Calculated properties

- cubic PbSnHfTiO$_{6}$ in F$\bar{4}$3m: PBEsol cell volume per atom 12.9 Å³/atom
- cubic BiTe in Fm$\bar{3}$m: PBEsol mean density of states in a window of roughly ±0.2 eV centred on E$_{F}$ 0.772 states/eV per atom, mean Fermi speed 12.28 10⁵ m/s
- trigonal ordered AlP$_{0.25}$As$_{0.5}$Sb$_{0.25}$ in P3m1, at the lattice parameters of Ga$_{4}$PAs$_{2}$Sb: MACE-MPA-0+D3(BJ) (machine-learned potential) Voigt–Reuss–Hill shear modulus 33.64 GPa, Hill-averaged Young's modulus 88.49 GPa, C11 120.3 GPa, C12 57.74 GPa, C13 52.05 GPa, C33 156.7 GPa
- rhombohedral La$_{2}$Ag$_{4}$CdGa in R$\bar{3}$m: PBE heat of formation -0.28 eV atom⁻¹
- 2H-GaP, under biaxial strain of +1.5% in the (0001) plane, other dimensions fixed: r2SCAN average distance from each atom to its closest neighbor 2.381 Å, smallest first-neighbour distance of gallium 2.381 Å, longest Ga bond length in the first coordination shell 2.385 Å
- monoclinic WSSe in P2/m: rev-vdW-DF2 mean density of states in a window of roughly ±0.2 eV centred on E$_{F}$ 0.399 states/eV per atom
- brucite-type H$_{2}$CdO$_{2}$, -1.6% isotropic strain within the (0001) plane: LDA lowest ω$_{opt}$(Γ) (< 0 if imaginary) 254.4 cm-1
- trigonal WNb$_{2}$ in P$\bar{3}$m1, +0.5% isotropic strain within the (0001) plane: PBE lattice parameter a 4.624 Å, c-axis length 2.809 Å, ρ 11.80 g/cm³, average distance from each atom to its closest neighbor 2.809 Å, smallest first-neighbour distance of niobium 2.809 Å, longest Nb bond length in the first coordination shell 2.830 Å
- AuInS$_{2}$, isolated sheet, at the lattice parameters of AuInSe$_{2}$: PBE (remark: without LO-TO splitting) top zone-centre optical mode 281 cm-1
- Mo3ReS5Se3 in Pm, +0.75% biaxial strain in the (001) plane: GFN1-xTB (tight binding) (remark: doubtful: it relaxed to a cell whose proportions differ from the given one's by over 8%) cell volume per atom 18.6 Å³/atom
- tetragonal ordered GaAs$_{0.5}$Sb$_{0.5}$ in P$\bar{4}$m2, at the lattice parameters of In$_{2}$AsSb: PBE lowest ω$_{opt}$(Γ) (< 0 if imaginary) 62.02 cm-1
- trigonal ordered In$_{0.25}$Ga$_{0.75}$Te in P3m1: GW (G₀W₀@PBE) computed band gap 0.96 eV